At the DFT-PBEsol level, La2Ni2I (P63/mmc) shows a ρ of 6.97 g/cm³ and a total density of states (TDOS) at EF of 0.87 per eV per atom.

At the DFT (r2SCAN) level, CaRhSn2 (Cmcm) shows an average volume per atom of 22.2 Å³ per atom.